DFT results

orthorhombic MnPt5 (Cmmm) (-2% biaxial strain in the (010) plane) was studied in PBEsol+DMFT, where its largest lasting moment of a d shell in the paramagnet equals 3.994 μB and its largest instantaneous moment of a d shell equals 4.097 μB.